RPBE//r²SCAN+rVV10 run on β-ZrF4(100) surface, ligand transfer F* + SiCl(CH3)3 → Cl* + SiF(CH3)3, which hands Cl to a top Zr atom (originally bonded to 6 F), cell area 1.54 nm² (remark: r2SCAN+rVV10 missed its lab check on barriers; a lower path may exist) finished: activation energy Ea, referenced to the adsorbed state = 0.90 eV, ETS relative to the separated reactants = 1.18 eV, reverse activation barrier relative to the adsorbed products = 0.76 eV, overall activation energy with desorption included, taken as the largest climb from any state to a later one = 1.18 eV
r²SCAN+rVV10 run on Ru(0001) (clean surface), reaction Ru(tmm)(CO)3 → C7H5O3Ru* + H* (by C-H scission; Ru(tmm)(CO)3 = tricarbonyl(trimethylenemethane)ruthenium) at a full inhibitor layer of iodoethane (bound by EtI → C2H4* + I* + ½ H2; 2.5 per nm²), supercell area of 1.57 nm² (remark: not checked against measurements) finished: energy of the adsorbed products relative to the separated reactants = 0.01 eV
r²SCAN+rVV10 run on bare (100) face of TiN, reaction [C4H7O]* + Ru(EtCp)(dmpd) → dmpd* + [C4H7O]Ru(EtCp)* (Ru(EtCp)(dmpd) = (2,4-dimethylpentadienyl)(ethylcyclopentadienyl)ruthenium) at a full inhibitor layer of butanal (bound by butanal → C4H7O* + ½ H2; 5.6 per nm²), less one molecule per cell,, supercell area of 1.78 nm² (remark: not checked against measurements; a structure isn't fully relaxed; from a constrained structure, not a true saddle) finished: apparent activation energy relative to the separated reactants = 4.09 eV, activation energy Ea referenced to the adsorbed state = 4.89 eV
ωB97M-V//r²SCAN+rVV10 run on benzaldehyde adsorbed on Si(100)-(2×1), with one H on each dimer atom, coverage 0.85 per nm², intact (remark: not checked against measurements; at best metastable, as a reacted form is lower in r2SCAN+rVV10) finished: Ead (negative values indicate attraction to the surface) = -0.52 eV
rev-vdW-DF2 run on α-In2Se3 bilayer whose upper layer (4-fold side up) shifts laterally from BaCcB to CbAaC over an AbBcA lower layer (4-fold side down), strain: +1% biaxial, stacking order: bottom → top, anions: uppercase (remark: the same calculation in r2SCAN+rVV10 missed its lab check; sensitive to the choice of valence shells) finished: shear DW width (FK model) = 3.10 nm
ωB97X-D3(BJ) run on gaseous InMe(NH2)2, name: diamido(methyl)indium finished: In-C internuclear distance = 2.132 angstrom, In–N distance (center to ligand) = 2.018 angstrom, C–In–N angle = 124 deg, ∠N–In–N = 112 deg
r2SCAN run on amorphous In-Zn oxide (In:Zn = 2:1), In atom (bonded to 6 O; 3.80 Å from the defect) at an O vacancy (charge 0; the missing O was bonded to 3 In; nearest metals In at 1.7 Å, In at 1.8 Å, In at 2.8 Å, In at 3.3 Å and In at 3.7 Å) (remark: not checked against measurements; a learned potential made the glass; with the core hole its sign may differ) finished: In 1s binding energy shift without final-state effects, relative to the In average in the defect-free film = -0.17 eV, initial-state ΔBE(In 1s) vs. the same atom without the defect = 0.01 eV
r²SCAN+rVV10 run on SiMe3Cl adsorbed on Ge(100)-(2×1), with one Cl on each dimer atom, adsorbed as the whole molecule, 0.78 per square nanometre finished: E_def(surface) = 0.00 eV, energy cost of distorting the adsorbate from its free geometry to its adsorbed geometry = 0.00 eV, adsorbate-surface interaction energy relative to the deformed fragments = -0.30 eV, change in nonlocal dispersion energy on adsorption = -0.21 eV